{"formula": "bare 2×2 adatom–rest-atom reconstructed (111) face of Si", "case": "surface Si atom (bonded to 4 Si; 2.1 Å below the adsorbate-free surface's top heavy atom; one of 2 alike) beside reacted HF (split into F (on Si) and H (on Si)), adsorbed at an areal density of 0.65/nm²", "xc": "r2SCAN+rVV10", "remark": "the real surface's full reconstruction is left out; other products may be lower", "shortest Si–Si bond length [Å]": 2.31, "maximum bond distance r_max(Si–Si) [Å]": 2.40}